First-principles data

Within DFT (LDA), W2Ir3Ru3 (P-3m1) is found to have a ΔHf of -0.27 eV per atom.
NiBiNO (P4/nmm) (at a pressure of 6 GPa) was studied in PBEsol+DMFT, where its max. long-lived d moment (PM state) equals 0.055 μB, its max. d-shell μ_inst equals 1.066 μB and its quasi-particle mass in units of the bare band mass equals 1.167.